Task: estimate the r2SCAN+rVV10 result for PbSbSe2F (space group No. 129).
Answer: m_e* (DOS) 1.2 m0, effective density of states for electrons at T = 300 K 3.5e+19 cm⁻³, CB1–CB2 separation 0.00 eV, hole mass 0.062 m0, effective hole mass for density of states calculations 0.50 m0 and effective density of states in the valence band at 300 K 9e+18 cm⁻³

Task: estimate the r2SCAN+U result for InNi2GeO6 (space group No. 1).
Answer: m_e* (DOS) 8.3 m0, effective density of states for electrons at T = 300 K 6e+20 cm⁻³, separation between the lowest conduction band and the next one of the same spin 1.80 eV, hole mass 5.5 m0, effective hole mass for density of states calculations 6.7 m0 and effective density of states in the valence band at 300 K 4.4e+20 cm⁻³